DFT results

When LiMn2O4 [Imma] is calculated with r2SCAN+U, the volume expansion on Li insertion, relative to the empty host is 7.3 %, the average voltage for complete lithium deintercalation is 3.89 V, the avg. E$_{bind}$ per Li atom is 3.89 eV, the decomposition energy after full lithium extraction (negative if stable) is 67 meV atom⁻¹ and the largest linear strain after removal of all lithium is 7.4 %.